We ran HSE on a neutral vacancy on the antimony sublattice (V_Sb) (site 3 of 3) in InGa5As3Sb3 (space group Pmm2) (24-atom cell) (remark: doubtful) and found that its net magnetic moment of the simulation cell (spin only) is 0.250 μ_B and its maximum local spin moment is 0.070 μ_B.

We ran GGA-PBEsol on V substituting for Ge in α-quartz GeO2 (space group P3121) (1 in 9) and found that its net magnetic moment of the simulation cell (spin only) is 1 μ_B and its maximum local spin moment is 0.720 μ_B.

When silicon replacing lithium (Si_Li) in ferroelectric lithium metaniobate (space group R3c) (25% Si) is calculated with r2SCAN+rVV10, the net magnetic moment of the simulation cell (spin only) is 3 μ_B and the maximum local spin moment is 0.733 μ_B.

When gallium replacing zinc (Ga_Zn) (site 1 of 2) in Sn3ZnO4 (space group Amm2) (1 in 4) is calculated with DFT-LDA, the net magnetic moment of the simulation cell (spin only) is 0.926 μ_B and the maximum local spin moment is 0.399 μ_B.

We ran HSE06+D3(BJ) on vanadium replacing zirconium (site 1 of 2) in Hf3Zr2Se6Te4 (space group P3m1) (1 in 6) (remark: doubtful: the k-mesh, or the interpolation on it, may be too coarse) and found that its net magnetic moment of the simulation cell (spin only) is 1.461 μ_B.

We ran HSE on cadmium replacing vanadium (Cd_V) in VPd3 (space group Pm-3m) (1 in 8) (remark: doubtful) and found that its net magnetic moment of the simulation cell (spin only) is 12.44 μ_B.

We ran BEEF-vdW on manganese replacing iron (Mn_Fe) in Fe-langasite Sr3Fe3Si2SbO14 (1 in 6) (remark: not the ground state) and found that its net magnetic moment of the simulation cell (spin only) is 29 μ_B and its maximum local spin moment is 3.959 μ_B.

We ran DFT-LDA on a neutral vacancy on the tin sublattice (V_Sn) in Rb2Sn2O3 (space group R-3m) (28-atom cell) (remark: doubtful) and found that its net magnetic moment of the simulation cell (spin only) is 0.135 μ_B and its maximum local spin moment is 0.013 μ_B.

When a neutral vacancy on the bromine sublattice (V_Br) in a sheet of yttrium tribromide (YBr3) (32-atom cell) is calculated with HSE, the net magnetic moment of the simulation cell (spin only) is 1 μ_B.

We ran r2SCAN+rVV10 on a neutral vacancy on the oxygen sublattice (V_O) (site 2 of 3) in Sr2CoReO6 (space group P21/c) (40-atom cell) (remark: not the ground state; doubtful) and found that its net magnetic moment of the simulation cell (spin only) is 8 μ_B and its maximum local spin moment is 2.541 μ_B.

We ran N12 on a neutral vacancy on the arsenic sublattice (V_As) in AlB3P3As (space group Pm) (32-atom cell) (remark: doubtful: the moment doesn't fit the electron count, so bands are partly filled on this k-mesh) and found that its net magnetic moment of the simulation cell (spin only) is 0.852 μ_B and its maximum local spin moment is 0.219 μ_B.

We ran r2SCAN+SOC on a neutral lanthanum self-interstitial (La_i) in NaSrLaBr6 (space group P3) (27-atom cell) and found that its net magnetic moment of the simulation cell (spin only) is 2.967 μ_B, its maximum local spin moment is 0.676 μ_B and its magnitude of the largest atomic orbital magnetic moment is 0.076 μ_B.

We ran GGA-PBEsol on cadmium replacing nickel (Cd_Ni) in barium nickel trioxide (BaNiO3) (space group P63mc) (1 in 6) (remark: doubtful: the moment doesn't fit the electron count, so bands are partly filled on this k-mesh) and found that its net magnetic moment of the simulation cell (spin only) is 1.851 μ_B and its maximum local spin moment is 0.173 μ_B.

When Bi substituting for Te in Mg2Cd2S3Te (space group R3m) (1 in 4) is calculated with r²SCAN (remark: doubtful: the moment doesn't fit the electron count, so bands are partly filled on this k-mesh), the net magnetic moment of the simulation cell (spin only) is 0.778 μ_B and the maximum local spin moment is 0.261 μ_B.

When Mn substituting for Mg in MgVO3 (space group Cmcm) (1 in 6) is calculated with v2-sregTM, the net magnetic moment of the simulation cell (spin only) is 11 μ_B and the maximum local spin moment is 4.360 μ_B.

We ran r²SCAN on a neutral P vacancy (site 3 of 4) in Al7P4As2Sb (space group R3m) (56-atom cell) (remark: doubtful) and found that its net magnetic moment of the simulation cell (spin only) is 0.333 μ_B and its maximum local spin moment is 0.032 μ_B.